First-principles data

MnTaSe2Te2 (P-6m2), Ni dopant on a Mn site (Ni_Mn), substituted fraction x = 1/4 | rVV10 (remark: not the ground state) | lattice parameter a 3.578 Å | length of lattice vector c 13.09 Å | average bond length at the dopant site (6 nearest neighbors) 2.654 Å | change in cell volume per atom -0.712 %
Pt3S2Se4 (C2/m) | rev-vdW-DF2 | lattice parameter a 12.01 Å | lattice parameter b 3.708 Å | length of lattice vector c 8.178 Å | ρ_calc 8.855 g/cc | average distance from each atom to its closest neighbor 2.463 Å | conventional-cell β 96.10 degrees
ordered In0.5Ga0.5Se, atomically thin sheet, +2% in-plane biaxial strain | PBEsol | lattice parameter a 3.939 Å | thickness excluding van der Waals radii 5.018 Å
WRuSi (P31m), Al dopant on a Si site (Al_Si) (3-fold site), substituted fraction x = 1/9 | r2SCAN | lattice parameter a 6.219 Å | length of lattice vector c 3.762 Å | average bond length at the dopant site (3 nearest neighbors) 2.412 Å | change in cell volume per atom 0.475 %
ScAl2P3 (P-6m2) | PBE | lattice parameter a 3.625 Å | length of lattice vector c 9.041 Å | ρ_calc 3.095 g/cc | average distance from each atom to its closest neighbor 2.548 Å | smallest interatomic separation 2.514 Å
Li2In2SeS3 (C2), Sn dopant on an In site (Sn_In), dopant: Sn, 25% | r2SCAN | lattice parameter a 12.91 Å | lattice parameter b 5.734 Å | length of lattice vector c 5.823 Å | average bond length at the dopant site (4 nearest neighbors) 2.618 Å | change in cell volume per atom 1.655 %
SnGe2 (P3m1), Mn dopant on a Sn site (Mn_Sn) (site 2 of 2), substituted fraction x = 1/8 | PBEsol | lattice parameter a 4.165 Å | length of lattice vector c 10.40 Å | average bond length at the dopant site (4 nearest neighbors) 2.413 Å | change in cell volume per atom -2.512 %
Ag2PbSnSe4 (I-4), Si dopant on a Sn site (Si_Sn), substituted fraction x = 1/4 | PBEsol | lattice parameter a 6.047 Å | length of lattice vector c 12.63 Å | average bond length at the dopant site (4 nearest neighbors) 2.303 Å | change in cell volume per atom -2.271 %
ordered GaP0.4As0.6 (R3m) | PBE | lattice parameter a 3.996 Å | length of lattice vector c 48.94 Å | ρ_calc 4.676 g/cc | average distance from each atom to its closest neighbor 2.429 Å | smallest interatomic separation 2.388 Å
Co2PtTiAl4 (Amm2) | PBE | lattice parameter a 3.942 Å | lattice parameter b 6.790 Å | length of lattice vector c 8.155 Å | ρ_calc 7.131 g/cc | average distance from each atom to its closest neighbor 2.528 Å | Ti–neighbour distance averaged over the 14 closest atoms 2.815 Å
PdCo3 (P-6m2) | PBEsol | lattice parameter a 2.569 Å | length of lattice vector c 8.146 Å | ρ_calc 10.10 g/cc | average distance from each atom to its closest neighbor 2.456 Å | Pd–neighbour distance averaged over the 12 closest atoms 2.595 Å
potarite (PdHg) (P4/mmm) | r2SCAN | lattice parameter a 3.056 Å | length of lattice vector c 3.782 Å [observed: a = 3.026, c = 3.702 Å (AuCu type)]
ordered In0.25Ga0.75Se (P3m1), Sn dopant on an In site (Sn_In), substituted fraction x = 1/4 | PBE+D3(BJ) | lattice parameter a 3.842 Å | length of lattice vector c 16.11 Å | average bond length at the dopant site (4 nearest neighbors) 2.659 Å | change in cell volume per atom -0.102 %
Hf3Si3P8 (Imm2) | LDA | lattice parameter a 7.102 Å | lattice parameter b 7.492 Å | length of lattice vector c 10.02 Å
Sb4SSeTe4 (P1) | PBE+D3(BJ) | lattice parameter a 4.167 Å | lattice parameter b 7.217 Å | length of lattice vector c 9.972 Å
LaSbO4 (Pbcn) | PBEsol | lattice parameter a 5.406 Å | lattice parameter b 12.95 Å | length of lattice vector c 5.137 Å